Calculated properties

r2SCAN on HSE06 geometries predicts that a v$_{In}$ center in c-diindium trioxide (charge 0, spin 1/2, on the In site with 6 O at a mean 2.19 Å, about C2 symmetry, nucleus: In with 6 O at 2.11 to 2.22 Å, 4.83 Å from the atom with the most spin, mean of 2 alike) (remark: the isotropic part lacks core polarization) has an isotropic ¹¹⁵In hyperfine coupling a of -4.02 MHz and an axial ¹¹⁵In hyperfine coupling b (A∥ = a + 2b) of 0.80 MHz.
r2SCAN on HSE06 geometries predicts that the Sn$_{Ga}$–N$_{O}$ center in indium gallium zinc oxide (P2/m, no. 10) (Ga and Zn ordered in rows, charge +1, spin 1/2, on the O site with 2 Ga and 2 Zn at a mean 2.03 Å, about C1 symmetry, nucleus: In with 6 O at 2.13 to 2.25 Å, 3.31 Å from the atom with the most spin) (remark: the isotropic part lacks core polarization) has an isotropic ¹¹⁵In hyperfine coupling a of -18.4 MHz and an axial ¹¹⁵In hyperfine coupling b (A∥ = a + 2b) of -0.33 MHz.